When AlBN2 (P3m1) is calculated with DFT (r2SCAN), the a is 2.857 Å, the lattice constant c is 4.648 Å, the density is 3.325 g/cm³, the nearest-neighbor distance averaged over all atoms is 1.642 Å, the smallest first-neighbour distance of aluminum is 1.796 Å and the largest Al–ligand distance in the first coordination shell is 1.883 Å.